PtEr6Br10 (P-1)
functional: HSE06
remark: 4f levels left out
theoretical smallest valence-to-conduction band separation at the same k-point: 1.39 eV
theoretical SOC-corrected band gap: 1.20 eV